Within DFT (LDA), Tl2ICl (space group Amm2, orthorhombic) ((001) in-plane biaxial strain of +0.5%) is found to have a wavenumber of the lowest-lying optical phonon at the Brillouin zone centre (negative if imaginary) of 13.91 1/cm. In3Ga5P2As6 (space group R3m, rhombohedral) (sheared by +2.4% between the [1-100] and [0001] axes) was studied in DFT (PBEsol) (remark: without LO-TO splitting), where its highest optical phonon frequency at Γ equals 348 1/cm. ZrSiC2 (space group Pmn2_1, orthorhombic) was studied in DFT (r2SCAN), where its volume per atom equals 12 Å3/atom. Within DFT (PBEsol), NiCuZnAl intermetallic (space group F-43m, cubic) is found to have a formation energy from the elements of -0.3 eV atom⁻¹. Within DFT (LDA), calcium tin selenide (Ca3SnSe4) (space group P4/mmm, tetragonal) (under biaxial strain of -2.4% in the (001) plane, other dimensions fixed) is found to have a calculated min. direct gap of 0.202 eV. SrGaB2O6 (space group R-3, rhombohedral) was studied in MACE-MPA-0 (machine-learned potential), where its compression modulus equals 104 GPa. Cd2Be2SeTe3 (space group P3m1, trigonal) was studied in DFT (LDA) (remark: doubtful: it includes the strain energy of another functional's geometry), where its formation energy from the elements equals -0.3 eV atom⁻¹. Within DFT (r2SCAN), indium aluminum phosphide (In3Al2P5) (space group I-4m2, tetragonal) is found to have a compression modulus of 77 GPa. Within DFT (r2SCAN), CaZnSi (space group P63/mmc) is found to have a formation energy from the elements of -0.5 eV atom⁻¹. Within M05-2X, strontium tin selenide (Sr3SnSe4) (space group Cmmm, orthorhombic) is found to have a calculated min. direct gap of 4.722 eV. GeSiO4 (space group Pmmm, orthorhombic) was studied in DFT (PBEsol), where its volume per atom equals 9 Å3/atom. Within r²SCAN-L, Ta5W intermetallic (space group Cmmm, orthorhombic) is found to have a volume per atom of 18 Å3/atom. LN-type zinc metastannate was studied in BLYP, where its volume per atom equals 12 Å3/atom. CsK3Cl4 (space group Cmmm) was studied in PET-OMAD-S (machine-learned potential), where its volume per atom equals 33 Å3/atom. Within DFT (r2SCAN), K2PbSSe (space group P21/m) is found to have a low-frequency dielectric constant of 9. Within hybrid DFT (HSE06), SnZnS2 (space group C2) is found to have an average electron effective mass of 0.42 m₀.